rVV10 gives Pb5C4Ge [R3m] (remark: doubtful: it includes the strain energy of another functional's geometry) a formation energy of 1.3 eV per atom.
MACE-MPA-0 (machine-learned potential) predicts that a sheet of NbS2 has a formation energy of -1.0 eV per atom.
DFT (PBE) gives ZrTaCSi [P4/mmm] a formation energy of -0.2 eV per atom.
PBE+D3(BJ) gives TlGaAlSb3 [P3m1] (remark: doubtful: it includes the strain energy of another functional's geometry) a formation energy of 0.0 eV per atom.
r2SCAN meta-GGA predicts that PbGe3Te4 [Pm] (remark: doubtful: it includes the strain energy of another functional's geometry) has a formation energy of -0.1 eV per atom.
DFT (PBEsol) predicts that Pb2ZrTiO6 [Pmm2] (remark: doubtful: it includes the strain energy of another functional's geometry) has a formation energy of -2.4 eV per atom.
DFT (PBEsol) gives HfZrTi2O8 [P422] (remark: doubtful: it includes the strain energy of another functional's geometry) a formation energy of -3.3 eV per atom.
PET-OMat-S (machine-learned potential) gives SnGe [I-4m2] a formation energy of 0.2 eV per atom.
r2SCAN meta-GGA gives HfTa2W2C5 [Imm2] a formation energy of -0.4 eV per atom.
TPSS gives GeBi2Se2Te2 [I-4m2] (remark: doubtful: it includes the strain energy of another functional's geometry) a formation energy of -0.1 eV per atom.
optB88-vdW gives In2GaSb3 [Imm2] a formation energy of -0.1 eV per atom.
DFT (PBE) predicts that Hf2Ti2CN [Pm] has a formation energy of -1.0 eV per atom.